DFT results

We ran r²SCAN+rVV10 on CH₂F₂ on an otherwise clean Ru(0001) surface (coverage 0.99 per nm², intact) and found that its length of the shortest adsorbate-to-surface F-Ru bond is 2.72 angstrom, its largest adsorption-induced change in C-F bond length is 0.009 angstrom and its largest adsorption-induced change in C-H bond length is -0.003 angstrom.